Simulation summary

diamond cubic Si (Fd-3m), Au on Si's site next to C on Si's site, charge -1, C3v symmetry
functional: r2SCAN meta-GGA
mean C–Si distance over 3 neighbors of the defect C atom in a 64-site cell with one k-point: 1.936 angstrom
total magnetic moment (spin contribution): 2 μ_B